compound & symmetry & method & remark & magnetization M [μB per atom] \\
\hline
Ag2CuPO4 & P4/nmm & r2SCAN+rVV10 & the magnetic order is undecided & 0.01 \\
SrTe & I-43m & r2SCAN+rVV10 & - & 0.00 \\
Sc2InN3 & P63/mcm & r2SCAN & - & 0.00 \\
Y3TiO6 & P-1 & r2SCAN+U & - & 0.00 \\